{"compound": "Si(001)/SiO2 system", "system": "Si dangling bond (backed by three Si, a model of the Pb1 centre) with added SH near the interface, 0.7 Å on the silicon side of interface no. 2", "method": "HISS", "remark": "one site in one model; shallow levels aren't counted; a lower structure may be missing", "charge state stable for all Fermi levels in the Si band gap [e]": 0.00}